Calculated properties

WSSe (R3m), sheet, 2 layers by PBE+D3(BJ) -> orientationally averaged effective hole mass (harmonic average) 0.987 mₑ
YScNb2O8 (#3) by DFT-PBEsol -> orientationally averaged effective hole mass (harmonic average) 2.290 mₑ
B6Sb5N (P31m), Cd substituting for B (site 3 of 3), 1 in 18 by DFT-PBE (remark: doubtful: the moment doesn't fit the electron count, so bands are partly filled on this k-mesh) -> theoretical ε(lowest unoccupied) − ε(highest occupied) 0.000 eV
ordered HfSe1.75Te0.25 (#6) by DFT-PBE (remark: doubtful: it includes the strain energy of another functional's geometry) -> formation energy from the elements -1.29 eV per atom